DFT results

According to an independent-particle absorption spectrum (r²SCAN+rVV10, shifted to HSE06's gap), SnC₂O₄ [C2/c] has a refractive-index anisotropy at 589 nm of 0.146, a refractive index at 589 nm of 1.90 and a calculated offset of the absorption edge above E_g of 0.02 eV.

Experiment gives NbAgO3 (phase not stated) a band gap of 2.8 eV (approximate). At the DD-r²SCANH with spin-orbit coupling level, NbAgO₃ [Pmc2₁] shows a calculated bandgap energy of 3.41 eV.

According to r²SCAN+rVV10, ScCoLi₂O₄ [R-3m] has an average volume per atom of 8.9 Å^3/atom.

According to r²SCAN+rVV10, Mo₃Ti₂Si₃ [I4/m] has an average volume per atom of 14.4 Å^3/atom.

At the r²SCAN level, Na3AsS4 [Cmc21] shows a ΔE_f of -0.86 eV per atom.

At the r²SCAN level, Bi₂Pb₂AgPd [F222] shows a net magnetization of 0.00 μB per atom.

According to r²SCAN, AlB2-type CaGa2 [P6/mmm] has a net magnetization of 0.00 μB per atom.

According to PBEsol, PtIrTc [Cmcm] has an average volume per atom of 14.3 Å^3/atom.

According to HSE06, MgSeO₄ [Cmcm] has a calculated smallest direct gap of 5.45 eV.

At the r²SCAN level, RuLa₂H₄ [I4/mmm] shows a ΔE_f of -0.59 eV per atom.

According to r²SCAN+D4, alpha-BiBr has a net magnetization of 0.00 μB per atom.

According to r²SCAN, NaAsF₆ [C2] has a mass density of 3.10 g/cm3 and a cohesive energy per atom of 3.71 eV per atom.

At the r²SCAN, of the electrons alone, at long wavelengths level, Zr₂ScO₅Br [Pmmn] shows an optical anisotropy Δn of 0.165 and a refr. index of 2.121.

At the r²SCAN level, InYLi₂O₄ [I-4m2] shows an electronic dielectric constant of 3.79, a lowest optical phonon frequency at Γ of 24 cm⁻¹, a highest zone-centre phonon wavenumber with the longitudinal-optical (LO) correction of 686 cm⁻¹ and a mean infrared-active phonon frequency of 28 cm⁻¹.

At the r²SCAN level, CuNi₃ScH₄ [Cm] shows a calculated bandgap energy of 0.00 eV.

According to HSE06, InPb₂AgS₄ [C2/m] has a calculated smallest direct gap of 1.71 eV.